Calculated properties

Hf3Co2PtGe3 (hafnium cobalt platinum germanide) (space group Amm2, #38); PBEsol (remark: doubtful: the cell and its end members may not have kept one structure); energy relative to the composition-weighted average of HfPtGe and HfCoGe in their P-62m forms: -6.693 meV atom⁻¹